r²SCAN run on tetragonal LaScAl [P4/nmm] finished: number of 5d electrons per lanthanum atom in filled states = 2.3, normalized first moment of the occupied La 5d projected density of states about EF = -1.21 eV, number of 4f electrons per lanthanum atom in filled states = 0.1, normalized first moment of the occupied La 4f projected density of states about EF = -0.86 eV, number of 3d electrons per scandium atom in filled states = 1.8, normalized first moment of the occupied Sc 3d projected density of states about EF = -1.30 eV
r²SCAN run on tetragonal Dy2FeGa8 [P4/mmm] finished: plasma frequency ωp = 3.72 eV, rms band velocity at the Fermi level = 5.52 ×10⁵ m/s, ρ·λ = 21.1 ×10⁻¹⁶ Ω m², lowest Drude plasma frequency = 3.59 eV, maximum Drude plasma frequency = 3.79 eV, ρλ product along the best axis = 20.3 ×10⁻¹⁶ Ω m²
r²SCAN run on orthorhombic PdSeO3 [Pnma] finished: me* = 1.20 mₑ
r²SCAN run on Hf2Ni2Si3 [Cmcm] finished: colour parameter L* = 78, CIELAB a* = 0.00, colour coordinate b* = 5, colour coordinate C* (CIELAB) = 5
r²SCAN run on trigonal Cs3AcNp2O9 [P-3m1] finished: ΔE_hull = 41 meV atom⁻¹, cohesive energy = 5.55 eV atom⁻¹, crystallographic density Dx = 7.67 g/cc, formation enthalpy with spin-orbit coupling = -2.921 eV atom⁻¹
r²SCAN run on monoclinic Tl5Cu14Se10 [C2/m] finished: N(EF) including spin-orbit coupling = 0.26 per eV per atom
r²SCAN+rVV10 run on monoclinic Cs2ZnNp2S6 [C2/m] finished: ΔHf = -1.55 eV atom⁻¹
r²SCAN run on Ti2RuIn [P4/mmm] finished: number of 3d electrons per titanium atom in filled states = 2.8, normalized first moment of the occupied Ti 3d projected density of states about EF = -2.13 eV, number of 4d electrons per ruthenium atom in filled states = 7.4, normalized first moment of the occupied Ru 4d projected density of states about EF = -3.18 eV, number of 5s electrons per indium atom in filled states = 1.1, normalized first moment of the occupied In 5s projected density of states about EF = -6.41 eV
r²SCAN run on cubic K4NaU3O12 [Im-3m] finished: total spin magnetization with SOC = 0.00 μB per formula unit
r²SCAN run on Fe6CoRh [P4/mmm] finished: number of 3d electrons per iron atom in filled states = 6.7, normalized first moment of the occupied Fe 3d projected density of states about EF = -2.61 eV, number of 3d electrons per cobalt atom in filled states = 7.8, normalized first moment of the occupied Co 3d projected density of states about EF = -2.68 eV, number of 4d electrons per rhodium atom in filled states = 8.4, normalized first moment of the occupied Rh 4d projected density of states about EF = -3.22 eV
r²SCAN run on Ca3Mg2Zn [P4/mmm] finished: magnitude of the Zn quadrupole coupling constant = 0.200 MHz, highest Zn NQR frequency = 0.060 MHz
r²SCAN run on tetragonal Ti4Rh4Pt5 [I4/m] finished: imaginary part of the interband dielectric function at 0.5 eV = 79, imaginary part of the interband dielectric function at 0.75 eV = 63, imaginary part of the interband dielectric function at 1 eV = 45, imaginary part of the interband dielectric function at 1.25 eV = 42, imaginary part of the interband dielectric function at 1.5 eV = 40, imaginary part of the interband dielectric function at 2 eV = 33
r²SCAN run on hexagonal MoCrP [P-62m] finished: single-crystal elastic constant C11 = 323 GPa, single-crystal elastic constant C12 = 105 GPa, single-crystal elastic constant C13 = 191 GPa, single-crystal elastic constant C33 = 250 GPa, single-crystal elastic constant C44 = 126 GPa
r²SCAN+rVV10 run on orthorhombic RbInGeTe3 [Cmcm] finished: ΔHf = -0.55 eV atom⁻¹
r²SCAN run on tetragonal FePd15Sn4 [P4/mmm] finished: ΔHf = -0.42 eV atom⁻¹
r²SCAN+rVV10 run on monoclinic ScTe5 [Cm] finished: Fermi-level DOS projected onto Sc 3d orbitals (per eV per Sc atom) = 0.12, Fermi-level DOS projected onto Te 5s orbitals (per eV per Te atom) = 0.008, Fermi-level DOS projected onto Te 5p orbitals (per eV per Te atom) = 0.24